Simulation summary

DFT (PBE) predicts that Cl substituting for S in marcasite FeS<sub>2</sub> (1 in 16) has a lattice constant a of 4.491 Å, a lattice constant b of 5.436 Å, a lattice constant c of 3.394 Å, a mean distance from the doped site to its 4 nearest neighbours of 2.375 Å and a change in volume per atom of 1.813 %.
DFT (PBEsol) predicts that LiCaSb (P4/nmm) (under +1% of biaxial strain in the (001) plane (on the ordered crystal's own axes)) has a lattice constant a of 4.525 Å and a lattice constant c of 7.200 Å.
DFT (PBEsol) predicts that Mo5B2Si (Fmmm) has a lattice constant a of 8.478 Å, a lattice constant b of 8.486 Å and a lattice constant c of 11.02 Å.
PBE+D3(BJ) gives a Se-for-S substitution (site 1 of 4) in Mo3 Re1 S8 (Pmm2) (1 in 16) a lattice constant a of 3.142 Å, a lattice constant b of 12.16 Å, a lattice constant c of 5.454 Å, a mean distance from the doped site to its 3 nearest neighbours of 2.536 Å and a change in volume per atom of 1.231 %.
r2SCAN meta-GGA gives In substituting for Si (next to 4 Si) in SnSi<sub>7</sub> (P-43m) (1 in 28) a lattice constant a of 5.611 Å, a mean distance from the doped site to its 4 nearest neighbours of 2.565 Å and a change in volume per atom of 1.784 %.
DFT (PBE) predicts that O substituting for C in rock salt ZrC (Fm-3m) (1 in 16) has a lattice constant a of 4.704 Å, a mean distance from the doped site to its 6 nearest neighbours of 2.396 Å and a change in volume per atom of -0.331 %.
r2SCAN+D3(BJ) gives I substituting for Te in trigonal Te (P3121) (3.7% I) a lattice constant a of 4.467 Å, a lattice constant c of 6.049 Å, a mean distance from the doped site to its 2 nearest neighbours of 3.073 Å and a change in volume per atom of 1.856 %.
PBE+D3(BJ) gives Sb substituting for S in PtSSe (C2/m) (1 in 12) a lattice constant a of 11.56 Å, a lattice constant b of 3.696 Å, a lattice constant c of 6.386 Å, a mean distance from the doped site to its 3 nearest neighbours of 2.650 Å and a change in volume per atom of 0.855 %.
PBE+D3(BJ) gives Al substituting for Sn in VSnS4 (P2/m) (1 in 4) (remark: not the ground state) a lattice constant a of 5.428 Å, a lattice constant b of 3.445 Å, a lattice constant c of 6.129 Å, a mean distance from the doped site to its 6 nearest neighbours of 2.401 Å and a change in volume per atom of -1.957 %.
DFT (PBEsol) gives TiVSi<sub>2</sub> (Immm) a lattice constant a of 3.423 Å, a lattice constant b of 4.237 Å, a lattice constant c of 7.442 Å, a density of 4.769 g/cm³, a mean distance to the nearest neighbour of 2.521 Å and a shortest distance between two atoms of 2.514 Å.
DFT (PBEsol) gives PtNiCuAl<sub>2</sub> (P3m1) a lattice constant a of 4.057 Å, a lattice constant c of 5.010 Å, a density of 8.633 g/cm³, a mean distance to the nearest neighbour of 2.443 Å and a shortest distance between two atoms of 2.401 Å.
DFT (PBE) gives rock-salt TaC (Fm-3m) a lattice constant a of 4.479 Å, a density of 14.26 g/cm³, a mean distance to the nearest neighbour of 2.239 Å and a shortest distance between two atoms of 2.239 Å. In the lab, TaC (Fm-3m) shows a = 4.455 Å (face-centred cubic) and a density of 14.48 g/cm³ (theoretical (fully dense)).
DFT (PBEsol) gives Sn2GeSiO8 (Cmmm) a lattice constant a of 6.362 Å, a lattice constant b of 6.491 Å and a lattice constant c of 6.021 Å.
DFT (PBE) predicts that N substituting for O (site 1 of 2) in HfZrSi<sub>2</sub>O<sub>8</sub> (I-4m2) (12.5% N) has a lattice constant a of 6.689 Å, a lattice constant c of 6.060 Å, a mean distance from the doped site to its nearest neighbour of 1.727 Å and a change in volume per atom of 1.901 %.
PBE+D3(BJ) gives Bi substituting for W (next to 4 S and 2 Se) in W<sub>2</sub>S<sub>3</sub>Se (C2/m) (1 in 8) a lattice constant a of 25.10 Å, a lattice constant b of 3.269 Å, a lattice constant c of 5.697 Å, a mean distance from the doped site to its 6 nearest neighbours of 2.673 Å and a change in volume per atom of 5.133 %.
PBE+D3(BJ) gives MoSSe (P-6m2) a lattice constant a of 3.209 Å and a lattice constant c of 12.39 Å.
DFT (PBEsol) predicts that MgZnTe<sub>2</sub> (R3m) has a lattice constant a of 4.406 Å, a lattice constant c of 21.84 Å, a density of 4.678 g/cm³, a mean distance to the nearest neighbour of 2.671 Å and a shortest distance between two atoms of 2.632 Å.
DFT (PBE) predicts that Al substituting for Si (site 1 of 2) in MgSiO<sub>3</sub> (Imm2) (25% Al) has a lattice constant a of 2.852 Å, a lattice constant b of 10.83 Å, a lattice constant c of 5.896 Å, a mean distance from the doped site to its 6 nearest neighbours of 1.901 Å and a change in volume per atom of 2.715 %.
DFT (PBEsol) gives W substituting for Ti (11-fold site) in Ti<sub>2</sub>Pd<sub>3</sub>Si<sub>2</sub> (R3m) (1 in 8) a lattice constant a of 4.164 Å, a lattice constant c of 21.52 Å, a mean distance from the doped site to its 11 nearest neighbours of 2.878 Å and a change in volume per atom of -0.034 %.
DFT (PBE) gives Bi substituting for S in Au2S (Pn-3m) (1 in 8) a lattice constant a of 5.428 Å, a mean distance from the doped site to its 4 nearest neighbours of 2.667 Å and a change in volume per atom of 5.943 %.
DFT (PBEsol) gives ZrO<sub>2</sub> (Ccce) (under +2% of biaxial strain in the (110) plane) a lattice constant a of 5.030 Å, a lattice constant b of 5.174 Å and a lattice constant c of 5.280 Å.
DFT (PBEsol) gives InGaSb2 (Cm) a lattice constant a of 14.68 Å, a lattice constant b of 8.901 Å, a lattice constant c of 10.65 Å, a density of 5.632 g/cm³, a mean distance to the nearest neighbour of 2.702 Å and a β of the conventional cell of 133.5 °.
DFT (PBEsol) gives Sn3Se2Te (P-3m1) a lattice constant a of 4.281 Å and a lattice constant c of 10.48 Å.
DFT (PBEsol) gives In substituting for Ge (6-fold site) in Ge<sub>3</sub>Si<sub>3</sub>N<sub>8</sub> (R-3m) (1 in 6) a lattice constant a of 5.675 Å, a lattice constant c of 14.11 Å, a mean distance from the doped site to its 6 nearest neighbours of 2.124 Å and a change in volume per atom of 3.219 %.